Simulation summary

At the r2SCAN+rVV10 level, hexagonal CsYBr3 (space group P63/mmc, No. 194) shows a formation energy of -1.93 eV/atom.
At the DFT (r2SCAN) level, monoclinic LiFeS2 (space group Cm, No. 8) shows a formation energy of -0.91 eV/atom.
According to DFT (r2SCAN), tetragonal TaW2Os (space group P42/mmc, No. 131) has a formation energy of -0.10 eV/atom.
At the DFT (PBE) level, tetragonal PtB3 (space group I4/mmm, No. 139) shows a formation energy of 0.35 eV/atom.